amorphous HfO2 with 6.7 OH per nm², band of the bend of OH bonded to two Hf (the 3rd highest in wavenumber of 5 such; 3 modes per cell), 1.2 nm² cell; rev-vdW-DF2 (remark: not checked against measurements; one small patch, and a learned potential made the glass); infrared intensity per cell for polarization perpendicular to the surface 48 km/mol
amorphous SiO<sub>2</sub> with 4.1 OH/nm², band of the Si-C stretch of CH3 bonded to Si (mixed with the skeletal bend at Si bonded to C, two N and O; one mode per cell) at the reacting site after the step O-H* + SiMe2(NMe2)2 → O-SiMe(NMe2)2* + CH4, 1.5 nm² surface cell; r2SCAN+rVV10 (remark: not checked against measurements; one small patch, and a learned potential made the glass; the product may have lower forms); infrared intensity per cell for polarization perpendicular to the surface 19 km/mol
OH/H-terminated Si(100)-(2×1) (one of each per dimer, all OH on the same side of the dimer row), band of the scissor of CH2 bonded to C and N (mixed with the antisymmetric deformation of CH3 bonded to C; antisymmetric deformation of CH3 bonded to N; 2 modes per cell) at the reacting site after the step O-H* + Hf(NEtMe)4 → O-Hf(NEtMe)3* + HNEtMe, 1.2 nm² surface cell; r2SCAN+rVV10 (remark: not checked against measurements; this method's intensities are noisy on Si and Ge, and weak ones by twofold or more; the product may have lower forms); infrared intensity per cell for polarization perpendicular to the surface 0.9 km/mol
β-Si3N4(0001) with 6.0 Si-H and 6.0 NH per nm², band of the bend of SiH bonded to three N (the lower in wavenumber of 2 such; 15 modes per cell), 1.5 nm² surface cell; rev-vdW-DF2 (remark: not checked against measurements); infrared intensity per cell for polarization perpendicular to the surface 62 km/mol
amorphous Al<sub>2</sub>O<sub>3</sub> with 7.2 OH/nm², band of the O-H stretch of OH bonded to two Al (the highest in wavenumber of 3 such; one mode per cell), 1.1 nm² surface cell; r2SCAN+rVV10 (remark: not checked against measurements; one small patch, and a learned potential made the glass); infrared intensity per cell for polarization perpendicular to the surface 28 km/mol